{"compound": "ZrVRh6", "space_group": "P4/mmm", "method": "DFT-r2SCAN", "elastic constant (C11) [GPa]": 386, "elastic constant (C12) [GPa]": 188, "elastic constant (C13) [GPa]": 182, "elastic constant (C33) [GPa]": 382, "elastic constant (C44) [GPa]": 168, "elastic constant (C66) [GPa]": 178}
{"compound": "Y3Mg2C", "space_group": "Cmmm", "method": "DFT-r2SCAN", "elastic constant (C44) [GPa]": 13.4, "elastic constant (C55) [GPa]": 38.1, "elastic constant (C66) [GPa]": 41.4}